| Crystal | Symmetry | Case | Theory | Remark | Result |
|---|---|---|---|---|---|
| P2S6Zn | C2/c, no. 15 | sulfur-site fluorine (F_S), site 8f at 0.11 0.09 0.59 | DFT-HSE06 | - | (-1/+1) transition level above the valence band 1.86 eV; (-1/+1) transition level below the conduction band 1.18 eV |
| Rb2Se2Te(010) surface | Cmc2_1, no. 36 | terminated by Rb over Rb and 2 Se | r²SCAN+rVV10 | - | isotropic surface stress f (tensile positive) 0.1 N/m |
| Se8Sn3Te | R-3m, no. 166 | tin-site antimony (Sb_Sn) | r²SCAN+rVV10 with HSE06 band edges | - | (0/+1) donor level above the valence band 0.13 eV; donor ionization energy (0/+1) 0.17 eV; acceptor ionization energy (-1/0) 0.26 eV; (-1/0) acceptor level below the conduction band 0.05 eV |
| Cu2Se3Si | Cc, no. 9 | hydrogen interstitial (H_i), in the growth that favours it most | r²SCAN with HSE06 band edges | - | defect formation energy at the valence band maximum (q = +1) 1.22 eV; defect formation energy at the valence band maximum (q = -1) 2.08 eV |
| wurtzite GaN | P63mc | Zn on Ga's site next to interstitial F | DFT-HSE06 | Zn_Ga–F_i(+1) can rearrange into a lower defect; Zn_Ga–F_i can rearrange into a lower defect; shallow levels aren't counted | highest stable charge state 1 e |
| alpha-quartz GeO2 | - | oxygen-site nitrogen next to oxygen-site nitrogen (N_O–N_O) | DFT-r2SCAN | the host may rearrange around N_O–N_O(+2) | complex binding energy (N_O⁺¹ + N_O⁺¹ -> (N_O–N_O)⁺², energy cost of separating the pair) 2.92 eV |
| Ti3Te5 | P-1 | - | r²SCAN+rVV10 | - | volume magnetization μ0M 0.061 T; spin polarisation P(EF) 42 % |
| Ca2O4Ti | Pnma, no. 62 | native titanium interstitial (Ti_i) | DFT-HSE06 | further charges may be stable | (0/+1) donor level above the valence band 5.18 eV; donor ionization energy (0/+1) 0.65 eV |
| C4GaTi8(110) surface | I4/m, no. 87 | terminated by a half layer of Ga over Ti | DFT-r2SCAN | - | outward relaxation of surface Ga atoms relative to the slab center -0.46 angstrom |
| I2Pb | R-3m, no. 166 | - | r²SCAN+rVV10 | - | monolayer ionization energy 6.62 eV; electron affinity of the monolayer 3.67 eV; monolayer thickness t (top to bottom atomic plane) 3.77 angstrom; lattice strain on going from bulk to free-standing monolayer 0.0 %; bulk layer spacing d 7.09 angstrom; distance of closest approach between atoms of different layers 4.25 angstrom |
| α-MoSi2 | - | isolated Nb solute atom | DFT-r2SCAN | it replaces Mo | ΔH_sol at saturation 0.41 eV; volume change of the host lattice 3.4 Å³ per solute atom |
| B12Y | Fm-3m, no. 225 | isolated Mo solute atom | DFT-r2SCAN | it replaces Y; with a chemical potential of -3.45 eV for the replaced atom | heat of solution ΔH_sol from the pure element 1.24 eV |